First-principles data

niobium diselenide, two-dimensional structure, biaxial strain ε∥ = +2% / LDA / lowest zone-center optical phonon frequency (negative if imaginary): 125.3 cm^-1
tetragonal Sr2TiNbO6 [P4/mmm, #123], -3% isotropic strain within the (001) plane / MACE-MPA-0 (machine-learned potential) / lowest zone-center optical phonon frequency (negative if imaginary): -142.3 cm^-1
SiO2 [P6222], +1% biaxial strain in the (0001) plane / PET-OMat-S (machine-learned potential) / lowest zone-center optical phonon frequency (negative if imaginary): -37.48 cm^-1
TiTe2, sheet / MACE-MPA-0 (machine-learned potential) / lowest zone-center optical phonon frequency (negative if imaginary): 86.41 cm^-1
Cu2NiAg [F-43m] / PBE / lowest zone-center optical phonon frequency (negative if imaginary): 149.9 cm^-1
trigonal CdPbSSe [P3m1, #156] / r2SCAN / lowest zone-center optical phonon frequency (negative if imaginary): 19.70 cm^-1
FeSi-type OsSi [P213] / PBEsol / lowest zone-center optical phonon frequency (negative if imaginary): 119.6 cm^-1
trigonal CdZn3SeTe3 [P3m1, #156] / r2SCAN / lowest zone-center optical phonon frequency (negative if imaginary): 28.95 cm^-1